Simulation summary

[PBEsol at r2SCAN's lattice] beta-Si3N4 (P63/m), defect pair of a Hf dopant on a Si site and a Mg dopant on a Si site, -2 charge state, slightly distorted from Cs to C1 symmetry: ⟨d(Mg–N)⟩ over 4 N neighbors of the defect Mg = 1.933 Å